Simulation summary

Crystal	Symmetry	System	Theory	Remark	Result
HfI3* → HfI2* + I* on Si-terminated HfSi(210) (b < c < a)	-	-	r²SCAN+rVV10//rev-vdW-DF2	the same calculation in rev-vdW-DF2 missed its lab check; the top lies below the separated reactants or products	activation barrier from the adsorbed reactant 0.59 eV
gas-phase dissociation BiMe⁺ → Bi + CH3⁺	-	-	ωB97M-V//ωB97X-D3(BJ)	not checked against measurements; may be wrong, to judge by measurements	dissociation energy at 0 K 4.16 eV
otherwise H-terminated Si(111)	-	reaction Ga(CH3)3(g) → Ga(CH3)2* + CH3* (dissociative adsorption) at two neighbouring top atoms (bare Si and bare Si), 1.15 nm² cell	rev-vdW-DF2//r²SCAN+rVV10	not checked against measurements	adsorption energy before reaction (negative if bound) -0.68 eV; reaction energy (from the separated reactants to the product) -3.04 eV
HfO2/SiO2 on Si0.75Ge0.25(001) strained to Si	-	O atom (bonded to 2 Si at 1.59 to 1.67 Å with an angle of 138°; 3.4 Å from the defect's centre; 0.8 Å into the amorphous SiO2 from the Si0.75Ge0.25/SiO2 interface at the channel's lower face) at a Si dangling bond (backed by two Ge and one Si) (charge -1; 0.3 Å into the Si0.75Ge0.25 from the Si0.75Ge0.25/SiO2 interface at the channel's lower face) in a stack	hybrid DFT (HSE06)	one small model of the interface; the alloy is an ordered stand-in	intrinsic-atomic-orbital (IAO) charge of O (ground state) -0.91 e
gas-phase reaction ZrI4 + H2O → ZrI3(OH) + HI	-	-	ωB97M-V//PBE0-D3(BJ)	not checked against measurements	reaction enthalpy at 298 K -7.3 kJ/mol; Gibbs energy of reaction at 298 K and 1 bar -15 kJ/mol; Gibbs energy of reaction at 500 K and 1 bar -22 kJ/mol; Gibbs energy of reaction at 700 K and 1 bar -30 kJ/mol
dissociative (e,2e) reaction of gas-phase TeHBr leading to neutral TeH and the Br⁺ ion	-	-	PBE0-D3(BJ)//ωB97X-D3(BJ)	not checked against measurements	thermochemical threshold energy at 0 K 13.84 eV
Mo	Im-3m	interstitial C, in the lowest form on its migration path	DFT (r2SCAN)	the same calculation in PBEsol missed its lab check	lowest principal value of the elastic dipole (positive if it expands the crystal) 8.4 eV; middle principal value of the elastic dipole (positive if it expands the crystal) 8.4 eV; highest principal value of the elastic dipole (positive if it expands the crystal) 26.7 eV
wurtzite gallium(III) nitride	P63mc, no. 186	Cr_Ga, charge 0, spin 3/2, about C1 symmetry, nucleus: Ga with 4 N at 1.94 to 1.96 Å, 3.16 Å from the atom with the most spin	DD-PBE0 on HSE06 geometries	the isotropic part lacks core polarization	isotropic ⁶⁹Ga hyperfine coupling a 18.8 MHz; axial ⁶⁹Ga hyperfine coupling b (A∥ = a + 2b) 1.06 MHz
mercury at the Σ7 (321)[-111] symmetric tilt grain boundary in fcc aluminum	-	one solute atom per 1.19 nm²	DFT (r2SCAN)	this method missed its lab check	segregation energy from a substitutional site in bulk Al (negative if bound) (most stable site) -0.52 eV
SiCl_ads + H_ads → HCl_ads + Si_ads on silicon-terminated IrSi(011) (lattice constants b < a < c)	-	-	harmonic transition-state theory on rev-vdW-DF2	this method missed its lab check on barriers	log10 of the forward rate constant in s⁻¹ (200 °C, per site at unit coverages) -2.0; log10 of the forward rate constant in s⁻¹ (300 °C, per site at unit coverages) 0.7; log10 of the forward rate constant in s⁻¹ (400 °C, per site at unit coverages) 2.5; log10 of the backward rate constant in s⁻¹ (300 °C, per site at unit coverages) 9.8
lone Ti adatom on TiN(111) with O filling all the sites that the next N layer would occupy	-	-	transition-state theory on r²SCAN+rVV10	this method missed its lab check on barriers; an idealized termination	rate per path of hopping in the easiest direction (25 °C) 4.5e-07 s⁻¹; rate per path of hopping in the easiest direction (100 °C) 0.0035 s⁻¹; rate per path of hopping in the easiest direction (250 °C) 95 s⁻¹; rate per path of hopping in the easiest direction (400 °C) 28000 s⁻¹
clean Co(0001) surface	-	reaction [C2H5O]* + HfCl4 → Cl* + [C2H5O]HfCl3 at a full inhibitor layer of ethanol (bound by EtOH → C2H5O* + ½ H2; 5.4 per nm²), less one molecule per cell,, 1.47 nm² cell, gas at 10 Pa	transition-state theory on optB88-vdW//r²SCAN+rVV10	not checked against measurements; from a constrained structure, not a true saddle; other bonds change too; the reference layer relaxed to a lower form; the top may be a constrained point on the way into the layer; with estimated vibrations	log10 of the reverse rate constant in s⁻¹ (250 °C) -3.1